When an erbium atom occupying a carbon lattice site in β-carborundum (for atomic reservoirs at Δμ(Er) = 0 eV and Δμ(C) = 0 eV, zero being the pure element) is calculated with r²SCAN with HSE06 band edges (remark: not converged with the cell's size; an unsure finite-size correction; the guest's 4f shell is frozen; not checked against measurements), the defect formation energy at the valence band maximum (q = +4) is 5.11 eV and the defect formation energy at the valence band maximum (q = +3) is 5.48 eV. When Na on Hf's site in HfO2 (Pca21) (in the growth that favours it most, with chemical potentials relative to the elements of -2.32 eV for Na and -9.15 eV for Hf) is calculated with r²SCAN with HSE06 band edges + a polaron self-interaction correction (remark: not checked against measurements), the defect formation energy at the valence band maximum (q = -2) is 7.40 eV. We ran r²SCAN with HSE06 band edges on a rhenium atom occupying a magnesium lattice site in MgO (magnesia) (No. 225) (under the most favourable growth conditions for the dopant, Δμ_Re = 0 eV and Δμ_Mg = -3.48 eV relative to the elemental phases) (remark: not checked against measurements) and found that its defect formation energy at the valence band maximum (q = +2) is -4.16 eV, its defect formation energy at the valence band maximum (q = +1) is -0.55 eV, its defect formation energy at the valence band maximum (q = 0) is 4.04 eV, its defect formation energy at the valence band maximum (q = -1) is 9.55 eV and its midgap formation energy is 2.38 eV. We ran r²SCAN with HSE06 band edges on Pt on Si's site in zinc-blende GeSi (F-43m) (in the growth that favours it most, with chemical potentials relative to the elements of -1.38 eV for Pt and 0 eV for Si) (remark: not checked against measurements) and found that its defect formation energy at the valence band maximum (q = +2) is 2.15 eV, its defect formation energy at the valence band maximum (q = +1) is 1.81 eV, its defect formation energy at the valence band maximum (q = 0) is 2.11 eV, its defect formation energy at the valence band maximum (q = -1) is 2.93 eV, its defect formation energy at the valence band maximum (q = -2) is 4.14 eV and its midgap formation energy is 2.11 eV. When the ruthenium interstitial in Pb2ZrTiO6 (lead zirconate titanate 50/50) (No. 160) (growth conditions chosen to minimise the dopant's formation energy, Ru chemical potential 0 eV referenced to the element) is calculated with r²SCAN with HSE06 band edges (remark: a lower state may be missing; an unsure finite-size correction; not checked against measurements), the defect formation energy at the valence band maximum (q = +5) is -5.32 eV. We ran r²SCAN with HSE06 band edges on a carbon atom occupying an oxygen lattice site in ZrO2 (zirconium oxide) (No. 29) (4a Wyckoff site, 3 Zr + 1 O neighbours at a mean 2.23 Å, growth conditions most favourable to the defect, Δμ_C = 0 eV, Δμ_O = -4.59 eV) (remark: not checked against measurements) and found that its defect formation energy at the valence band maximum (q = +4) is -6.70 eV, its defect formation energy at the valence band maximum (q = +3) is -4.42 eV, its defect formation energy at the valence band maximum (q = +2) is -1.65 eV, its defect formation energy at the valence band maximum (q = +1) is 1.31 eV, its defect formation energy at the valence band maximum (q = 0) is 4.28 eV and its defect formation energy at the valence band maximum (q = -1) is 7.24 eV. When the lithium interstitial in rhombohedral germanium monotelluride (growth conditions chosen to minimise the dopant's formation energy, Li chemical potential -1.77 eV referenced to the element) is calculated with r²SCAN+rVV10 with HSE06 band edges (remark: a lower state may be missing; not checked against measurements), the defect formation energy at the valence band maximum (q = +1) is 0.95 eV, the defect formation energy at the valence band maximum (q = -1) is 2.51 eV and the midgap formation energy is 1.31 eV. When a chromium atom occupying an aluminum lattice site in Al3YN4 (No. 8) (ordered alloy, 2a site coordinated by 4 N at an average distance of 1.95 Å, under the growth conditions most favorable for this defect, Δμ_Cr = 0 eV and Δμ_Al = -1.51 eV relative to the elemental phases) is calculated with r²SCAN with HSE06 band edges (remark: the host itself is unstable; the chemical potentials are unsure; an unsure finite-size correction; not checked against measurements), the defect formation energy at the valence band maximum (q = +3) is -2.36 eV.